Simulation summary

Crystal & Symmetry & lab value & Functional & Bulk modulus [GPa] \\
\hline
α-copper indium diselenide & - & bulk modulus 53.6 GPa (chalcopyrite) & r2SCAN+rVV10 & 65 \\
Ga2Ag2Te3Se & C2 & - & r2SCAN+rVV10 & 51 \\
CrSr3N3 & P6_3/m & - & DFT-r2SCAN & 53 \\
La5SbTe5 & C2/m & - & r2SCAN+rVV10 & 47 \\